First-principles data

PbTeSe3 (space group Pnma), neutral Se vacancy by r2SCAN+rVV10 -> change in total cell magnetization due to one vacancy 0.00 μ_B
Sr3Ga3Ge2TaO14 (space group P321) by r2SCAN -> shear modulus of elasticity 47 GPa, Young's modulus 123 GPa